First-principles data

[HSE06+BSE] MgB2GeN4 (I-42m): n at 589 nm including e–h interaction = 2.336